Simulation summary

crystal & case & method & remark & Seebeck coefficient α for a doping density of 1e+18/cm³ at 600 K [uV/K] & Seebeck coefficient α for a doping density of 1e+19/cm³ at 600 K [uV/K] & Seebeck coefficient α for a doping density of 1e+20/cm³ at 600 K [uV/K] & Seebeck coefficient α for a doping density of 1e+21/cm³ at 600 K [uV/K] \\
\hline
monoclinic Y₂MoO₆ & CB electrons & r2SCAN + spin-orbit coupling & The electrons are so heavy that they may hop rather than move in bands, which the calculation assumes & -809 & -610 & -412 & -211 \\